With transition-state theory on r2SCAN+rVV10, we obtain for the reaction C2H5O* + H2O → EtOH + OH* at a full inhibitor layer of ethanol (bound by EtOH → C2H5O* + H*; 5.1 per nm²) on clean (001) surface of C54-type TiSi₂ (1.57 nm² cell, gas at 10 Pa) (remark: this method missed its lab check on layers' densities and losses; a barrierless path may exist; the reference surface relaxed to a lower form; the saddle may be that of another motion; the slab has a lower form; the surface rearranged as it relaxed) an Arrhenius E_a of the reaction from the adsorbed state at 250 °C of 0.16 eV, a log₁₀ of the Arrhenius prefactor for the surface reaction starting from the adsorbed state, in s⁻¹, at 250 °C of 12.1, a log10 of the rate constant from the adsorbed state in s⁻¹ at 250 °C of 10.5 and a decadic logarithm of the reaction probability per incident molecule at 250 °C of -4.2. With rev-vdW-DF2//r2SCAN+rVV10, we obtain for the reaction Ru(tmm)(CO)3 → Ru(tmm)(CO)2* + CO (Ru(tmm)(CO)3 = tricarbonyl(trimethylenemethane)ruthenium) on bare a-HfO₂ (1.19 nm² cell) (remark: this method missed its lab check on desorption; one patch of a glass that a learned potential made) a reaction energy for desorption of the gaseous product of 0.22 eV.